Simulation summary

## Si₂Ge≡Ge• centre near the SiO2/relaxed Si0.5Ge0.5(001) interface, 0.9 Å into the Si0.5Ge0.5 from interface 1, total charge +1, reaction: Ge-H + H in a bond of the channel → bare Ge + H2
DFT-r2SCAN results
remark: one path at one site in one model; the same calculation in HSE06 missed its lab check
EIS relative to isolated DB⁰ + H2(g) + h⁺ at the Si0.5Ge0.5 VBM: -0.19 eV
transition-state energy relative to an isolated neutral dangling bond, gas-phase H2 and a hole at the valence-band maximum of Si0.5Ge0.5: 0.76 eV
ΔE of the final state (reference: dangling bond alone at q = 0, free H2, one hole at the Si0.5Ge0.5 VBM): 0.54 eV

## a Si dangling bond (backed by one Ge, one O and one Si) near the interface of HfO2/SiO2 on Si0.5Ge0.5(001) strained to Si, 0.4 Å into the Si0.5Ge0.5 from interface 4, the lower (001) face of Si0.5Ge0.5 against SiO2, total charge +1, reaction: Si-H + H in a bond of the channel → bare Si + H2
DFT-r2SCAN results
remark: one path at one site in one model; the same calculation in HSE06 missed its lab check
EIS relative to isolated DB⁰ + H2(g) + h⁺ at the Si0.5Ge0.5 VBM: -0.04 eV
transition-state energy relative to an isolated neutral dangling bond, gas-phase H2 and a hole at the valence-band maximum of Si0.5Ge0.5: 1.14 eV
ΔE of the final state (reference: dangling bond alone at q = 0, free H2, one hole at the Si0.5Ge0.5 VBM): 0.22 eV